Simulation summary

- P substituting for Si in atomic plane 1 of the interface between amorphous Ti0.33(Si,Ge)0.67 and Si0.5Ge0.5 (site 1, coordinated by 2 Ge and 2 Si, sample 2): r2SCAN (our DFT code, on VASP's structure) segregation energy with respect to a bulk site -0.91 eV, change in electron barrier height (ΔΦ_B,n) -0.253 eV
- Sb dopant occupying Si site 3 in plane 1 of an amorphous Co0.50Si0.50 contact to Si (4 Co and 2 Si nearest neighbors, sample 2): HSE06 + spin-orbit coupling segregation energy with respect to a bulk site -1.04 eV, change in electron barrier height (ΔΦ_B,n) -0.260 eV
- As for Si in plane 4 (site 1, with 4 Si as neighbours) at a contact of amorphous Pt0.50Si0.50 on Si, sample 1: HSE06 + spin-orbit coupling segregation energy with respect to a bulk site -0.77 eV, change in electron barrier height (ΔΦ_B,n) -1.206 eV
- substitutional As on Si site 2 of plane 4, with 4 Si nearest neighbors, in sample 2 of an amorphous Co0.50Si0.50 contact to Si: HSE06 + spin-orbit coupling segregation energy with respect to a bulk site -0.76 eV, change in electron barrier height (ΔΦ_B,n) -1.06 eV